Computed values

When Cl6 Hg3 Sn1 Te2 in C2/m is calculated with r²SCAN + SOC, the magnitude of the valence-band spin splitting is 0.00 meV, the valence-band spin-splitting coefficient α is 0.00 eV Å, the SOC-induced conduction-band spin splitting is 0.00 meV and the SOC-induced spin-splitting parameter α (conduction band) is 0.00 eV Å.

When Ag1 Ca1 Pt1 Sr1 in F4̄3m is calculated with r2SCAN, the L* value is 80, the color coordinate a* is 1, the yellowness (b*) is 11 and the C* (CIELAB color) is 11.